crystal  space group  method  surface energy [J m-2]
Hg2SeS(112) surface  P-4m2  r2SCAN+rVV10  0.32
scheelite-type VYO4(112) surface  -  DFT-r2SCAN  1.03
Rh3Ru5(001) surface  Pmm2  r2SCAN+rVV10  2.94
Ga2MgGeN4(210) surface  Pmn2_1  DFT-r2SCAN  1.89
SnAgCu4(331) surface  F-43m  DFT-r2SCAN  1.26
L12 Zn3Ti(100) surface  -  DFT-r2SCAN  1.60
Mo2ScO6(11-1) surface  P2_1/c  DFT-r2SCAN  0.93
chalcopyrite AlLiTe2(102) surface  -  r2SCAN+rVV10  0.51